Calculated properties

Task: estimate the r2SCAN+D3(BJ)+SOC result for Cu$_{2}$Hg$_{2}$In$_{2}$S$_{5}$Te (space group P1).
Answer: ΔH$_{f}$ -0.5 eV/atom

Task: estimate the r2SCAN+rVV10 result for CuPtTa (space group P$\bar{6}$m2).
Answer: ΔH$_{f}$ -0.4 eV/atom

Q: What does LDA give for Cd3FeCu2O6 (space group C2/m) (remark: doubtful: it includes the strain energy of another functional's geometry)?
A: The ΔH$_{f}$ is -1.0 eV/atom.

Q: What does r2SCAN give for GeInSb (space group P6$_{3}$mc)?
A: The ΔH$_{f}$ is 0.1 eV/atom.

Task: estimate the HSE06 result for w-AsB (remark: doubtful: it includes the strain energy of another functional's geometry).
Answer: ΔH$_{f}$ -0.1 eV/atom

Q: What does SOGGA give for H$_{4}$PdRb$_{2}$ (space group P4$_{2}$/mnm) (remark: doubtful: it includes the strain energy of another functional's geometry)?
A: The ΔH$_{f}$ is -0.3 eV/atom.

Q: What does optB88-vdW give for Se$_{6}$SnTi$_{2}$ (space group C2/m) (remark: doubtful: it includes the strain energy of another functional's geometry)?
A: The ΔH$_{f}$ is -0.8 eV/atom.

Task: estimate the HSE06 result for Ge$_{2}$YZn$_{2}$ (space group P$\bar{3}$m1) (remark: doubtful: it includes the strain energy of another functional's geometry).
Answer: ΔH$_{f}$ -0.4 eV/atom

Q: What does r2SCAN+D3(BJ) give for ordered Sb$_{2}$Te$_{2.75}$S$_{0.25}$ (space group Pm)?
A: The ΔH$_{f}$ is -0.1 eV/atom.

Task: estimate the PET-OMat-S (machine-learned potential) result for ordered Sc$_{0.5}$In$_{0.5}$N (space group P3m1).
Answer: ΔH$_{f}$ -0.8 eV/atom

Task: estimate the r2SCAN+D3(BJ)-ATM result for Sr2LuPO6 (space group Fm-3m) (remark: doubtful: it includes the strain energy of another functional's geometry).
Answer: ΔH$_{f}$ -3.1 eV/atom

Q: What does RPA@r2SCAN give for V2SiMoC4 (space group P3m1)?
A: The ΔH$_{f}$ is 0.2 eV/atom.

Q: What does PBEsol give for CdCu$_{2}$GeS$_{2}$Se$_{2}$ (space group P1)?
A: The ΔH$_{f}$ is -0.4 eV/atom.

Q: What does HSE06 give for Ag$_{3}$Ti (space group P6$_{3}$/mmc) (remark: doubtful)?
A: The ΔH$_{f}$ is 0.2 eV/atom.

Task: estimate the MACE-MPA-0 (machine-learned potential) result for As$_{2}$Ca (space group P2$_{1}$/m).
Answer: ΔH$_{f}$ -0.7 eV/atom

Q: What does r2SCAN+D3(BJ) give for Bi4Se3O4 (space group Amm2) (remark: doubtful: it includes the strain energy of another functional's geometry)?
A: The ΔH$_{f}$ is -0.9 eV/atom.

Q: What does r2SCAN give for Co$_{2}$MoSi$_{3}$ (space group P$\bar{4}$m2)?
A: The ΔH$_{f}$ is -0.4 eV/atom.

Task: estimate the PBEsol result for Ca4SnP (space group P4/mmm).
Answer: ΔH$_{f}$ -0.8 eV/atom

Task: estimate the HSE06 result for HfZr2SiO8 (space group P-42m) (remark: doubtful: it includes the strain energy of another functional's geometry).
Answer: ΔH$_{f}$ -3.5 eV/atom

Q: What does r2SCAN give for InLa$_{6}$Pb$_{3}$ (space group Pmm2) (remark: doubtful: it relaxed to a cell whose proportions differ from the given one's by over 8%)?
A: The ΔH$_{f}$ is -0.6 eV/atom.

Q: What does WC give for AuCu$_{3}$Zn$_{4}$ (space group P4/mmm) (remark: doubtful: it includes the strain energy of another functional's geometry)?
A: The ΔH$_{f}$ is -0.2 eV/atom.

Task: estimate the PBEsol result for W3SiGe5 (space group C2).
Answer: ΔH$_{f}$ 0.0 eV/atom

Q: What does r2SCAN+rVV10 give for PtPd2Li (space group P4/mmm)?
A: The ΔH$_{f}$ is -0.3 eV/atom.

Task: estimate the SCAN+rVV10 result for ordered Hf$_{0.5}$Zr$_{0.5}$Au (space group Pmmm).
Answer: ΔH$_{f}$ -0.7 eV/atom

Task: estimate the r2SCAN+SOC result for NbW2AlN4 (space group P3m1).
Answer: ΔH$_{f}$ -0.6 eV/atom

Q: What does MS-PBEl give for Lu$_{2}$MgO$_{6}$Si (space group I4/m)?
A: The ΔH$_{f}$ is -3.0 eV/atom.

Task: estimate the HSE06 result for Ge$_{4}$IrNi (space group P4/mmm).
Answer: ΔH$_{f}$ -0.2 eV/atom

Task: estimate the r2SCAN result for Al$_{4}$Pt$_{4}$TaV$_{3}$ (space group P$\bar{4}$3m).
Answer: ΔH$_{f}$ -0.7 eV/atom

Task: estimate the rVV10 result for GeSe$_{6}$Sn$_{2}$ (space group C2/m).
Answer: ΔH$_{f}$ -0.2 eV/atom

Task: estimate the PBEsol result for Ga1 Hf1 Ti2 (space group Pmmm, No. 47).
Answer: ΔH$_{f}$ -0.2 eV/atom

Q: What does r2SCAN give for CuRu$_{2}$ (space group P$\bar{6}$m2)?
A: The ΔH$_{f}$ is 0.2 eV/atom.

Q: What does mBEEF give for C$_{4}$GeSi$_{4}$Sn (space group I$\bar{4}$)?
A: The ΔH$_{f}$ is 0.1 eV/atom.